Computed values

r2SCAN+rVV10 gives magnesium-doped ZrO2 in the polar Pca2_1 phase, Mg on 6.25% of cation sites with compensating V_O on 3.12% of O sites (zero stress, single Zr30Mg2O62 SQS, homogeneous polarization switching via Pbcm, O ions crossing the cation planes) an average anion displacement relative to the cations of 0.781 Å and a path-averaged effective charge of an anion of -2.00 e. r2SCAN-D4//ωB97X-D3(BJ) gives gaseous VBr⁻ (quartet, anion of: vanadium monobromide) (remark: a ground state's spin is unsure) an E(sextet) − E(quartet) of -0.15 eV. LAK gives NbSiAs (P4/nmm) (relaxed using the r2SCAN functional) an average carrier speed at the Fermi level of 4.74 ×10⁵ m/s. PBE0-D3(BJ) gives gaseous GeF4(PMe3) a r_min(Ge–F), centre to ligand of 1.721 Å, a max. Ge-F bond length (central atom to ligand) of 1.747 Å, a coordination bond length Ge-P, central atom to ligand of 2.422 Å, an intrinsic atomic orbital charge on the central Ge of 1.75 e and a central-atom Ge charge from Bader charge analysis of 2.55 e. ωB97M-V//ωB97X-D3(BJ) gives the gas-phase dissociation InCl(OMe)⁺ → InCl + OCH3⁺ (rearranged) (remark: not checked against measurements) a dissociation energy D_0 of 0.38 eV. ωB97M-V//ωB97X-D3(BJ) predicts that gaseous GaMe2(NCO) (name: (isocyanato)dimethylgallium) has a C 2p character of the vertically ionized orbital of 41 %, a N 2p character of the vertically ionized orbital of 31 %, an O 2p character of the vertically ionized orbital of 17 % and a root-mean-square radius of the orbital emptied on vertical ionisation of 2.3 Å. RPBE ΔSCF on r2SCAN+rVV10 geometries gives a surface Ru atom (bonded to 6 Al and 4 Ru, and to C and Al of the adsorbate; 0.2 Å above the adsorbate-free surface's top heavy atom) beside reacted AlMe2Cl (split into C2H6Al (on Ru) and Cl (on Al and Ru)) on clean RuAl(110) surface (coverage 1.00 × 10¹⁴ cm⁻²) (remark: its lab check passed, but had no case like this; its calibration, in a metal, may not carry over; other products may be lower) a Ru 3d5/2 core-level binding energy (CLBE, Fermi-level reference, aligned to one measured peak) of 278.93 eV. optB88-vdW//r2SCAN+rVV10 predicts that RuO4 adsorbed on a full inhibitor layer of isopropanol (bound by iPrOH → C3H7O* + ½ H2; 5.0 per nm²) on bare TiN(100) (1.78 nm² cell) (remark: not checked against measurements) has an adsorption energy for molecular (undissociated) adsorption, negative if favourable of -4.13 eV.